{"formula": "WC-type TaAs", "xc": "WC", "mean density of states in a window of roughly ±0.2 eV centred on EF [states/eV per atom]": 0.150, "Fermi velocity averaged over the Fermi surface [10⁵ m/s]": 3.826}